{"formula": "antifluorite potassium sulfide", "expt.": "formation enthalpy -380.7 kJ/mol (298 K)", "xc": "r²SCAN+D4", "formation energy from the elements [eV atom⁻¹]": -1.25}